LiPS (space group P21/m) was studied in SevenNet-0 (machine-learned potential) (remark: doubtful: it relaxed to a cell whose proportions differ from the given one's by over 8%), where its energy of formation equals -0.68 eV per atom.
Within MACE-MPA-0 (machine-learned potential), Hg3Mg3S5Te (space group P3m1) is found to have a bulk modulus of 47 GPa.